compound; case; method; remark; vertical ionization potential [eV]; IE_ad [eV]; vertical electron affinity (VEA) [eV]; adiabatic electron affinity [eV]; vertical detachment energy of the anion [eV]
gaseous TaClBr; name: bromochlorotantalum; B2GP-PLYP-D3(BJ)//ωB97X-D3(BJ); "not checked against measurements; a ground state's spin is unsure"; 7.89; 7.60; 1.56; 1.59; 1.64
gaseous P(OMe); name: methoxophosphorus; B2GP-PLYP-D3(BJ)//ωB97X-D3(BJ); not checked against measurements; 8.19; 7.87; 0.45; 0.57; 0.66